The (110) surface of F3 In1 Tl1 [No. 12] (4.2 Å thick layer) was studied in vdW-DF-cx, where its ionization potential equals 6.4 eV. Within BEEF-vdW, Pt1 S3 Se3 Sn2 [No. 156] is found to have a Voigt–Reuss–Hill shear modulus of 14.43 GPa, an E_VRH of 35.86 GPa, a C11 of 108.9 GPa and a C12 of 27.16 GPa. Within PET-OMat-S (machine-learned potential), the (101) surface of Mg1 Sc4 Y1 [No. 123] (9.6 Å thick layer) is found to have a surface energy σ of 1.0 J/m^2. Within HSE06, Gd2Ti2O7 pyrochlore is found to have a calculated maximum gap around the Fermi energy of 4.451 eV, a calculated occupied-unoccupied gap of 4.451 eV and a largest atomic spin magnetic moment of 6.906 Bohr magnetons. Measurements on Gd2Ti2O7 (Fd-3m) find a band gap of 3.5 eV (cubic pyrochlore) and an ordered moment of 1.9 μB (pyrochlore, for Gd, 0.25 K, less ordered Gd sublattice (1/4 of sites), 4-k model, neutron diffraction).